First-principles data

TeMoN$_3$F$_3$ [Cm, monoclinic] was studied in DFT-PBE, where its average electron effective mass equals 0.20 m0.
Experimentally, SiC (α, P63mc) has an electron mass of 0.6 m_e (averaged effective mass). 2H-SiC [P63mc] was studied in WC, where its average electron effective mass equals 0.35 m0.
Within DFT-PBEsol, Al$_2$Se$_3$ [R3, rhombohedral] (+2.25% biaxial strain in the (0001) plane, other dimensions held) is found to have an average electron effective mass of 0.17 m0.
Within DFT (LDA), orthorhombic GeS [Pnma, orthorhombic] (+3.6% biaxial strain in the (100) plane, other dimensions held) is found to have an average electron effective mass of 0.27 m0.
Within DFT (LDA), SnC$_3$O$_8$ [C2/m, monoclinic] (remark: doubtful) is found to have an average electron effective mass of 0.42 m0.
Within DFT-PBEsol, LiGeTaO$_5$ [C2/c, monoclinic] (+1.2% uniaxial strain along [010]) is found to have an average electron effective mass of 1.04 m0.
Within DFT-PBEsol, ordered In$_{0.5}$Sc$_{0.5}$N [P3m1, trigonal] (+1% biaxial strain in the (0001) plane) is found to have an average electron effective mass of 0.19 m0.
LiBaBi [P-6m2, hexagonal] was studied in DFT-PBE, where its average electron effective mass equals 0.07 m0.
Within DFT (LDA), ordered ScGa$_{0.5}$Al$_{0.5}$O$_3$ [P-6m2, hexagonal] (-2% biaxial strain in the (0001) plane) is found to have an average electron effective mass of 0.60 m0.
BiLaO₆Sc₂ [P3m1] (at 2.5 gigapascals) was studied in DFT-PBE, where its average electron effective mass equals 0.67 m0.
Within DFT-PBEsol, Mg4CdZnO6 [P-3m1] (+2% uniaxial strain along [11-20]) is found to have an average electron effective mass of 0.35 m0.
Within DFT-r2SCAN, LaAlSc$_2$O$_6$ [P-3m1, trigonal] is found to have an average electron effective mass of 0.86 m0.
SiWO$_5$ [Pm, monoclinic] (+1.5% biaxial strain in the (001) plane) was studied in GLLB-SC (remark: doubtful), where its average electron effective mass equals 1.56 m0.
ordered Cs$_{0.5}$Rb$_{0.5}$CdF$_3$ [Fm-3m, cubic] (-2% uniaxial strain along [111]) was studied in mBJ, where its average electron effective mass equals 0.55 m0.
InAlO$_3$ [R-3c, rhombohedral] was studied in r2SCAN+D4, where its average electron effective mass equals 0.31 m0.
In experiments on BaTiO3 (P4mm), the electron mass is 6.5 m_e (n-type). rhombohedral BaTiO$_3$ (-2.4% biaxial strain in the (0001) plane) was studied in DFT (LDA), where its average electron effective mass equals 0.59 m0.